First-principles data

Within DFT-PBEsol, Rh7Tl intermetallic (Fm-3m, No. 225) is found to have a bulk modulus of 255 GPa.
MgTaAu6 intermetallic (P4/mmm, No. 123) (+2.4% biaxial strain parallel to (100), zero out-of-plane strain) was studied in DFT-PBEsol, where its density of states within about 0.2 eV of the Fermi level equals 0.637 states/eV per atom, its energy relative to the unstrained cell equals 17.41 meV/atom and its mean in-plane stress, positive in tension equals 6.333 GPa.